DFT results

Compound	Symmetry	Method	Hole mass (harmonic mean over directions) [m_e]
TlGa2AlP4	Pm	GGA-PBE	0.175